DFT results

[r²SCAN+D4] Al₂Br₃Cl₂I (P1) (remark: doubtful: it includes the strain energy of another functional's geometry): energy of mixing from AlClBr2 and AlClI2 in the P1 structure = 5.821 meV/atom